DFT results

When a neutral vacancy on the Mo sublattice (V_Mo) (next to 8 Mo) in TiMo₆ (space group P-1) (periodic cell with 28 atoms) is calculated with DFT-r2SCAN, the density of electronic states g(E) within roughly 0.4 eV on either side of the Fermi level is 0.728 states/eV per atom.